DFT results

r2SCAN+rVV10 predicts that HSeF in P1 has a ratio of absorption cross-section to particle volume for a small sphere suspended in water at wavelengths of 400 to 700 nm of 10 μm²/μm³ and a ratio of absorption cross-section to particle volume for a small sphere suspended in water at wavelengths of 700 to 1350 nm of 2.6 μm²/μm³.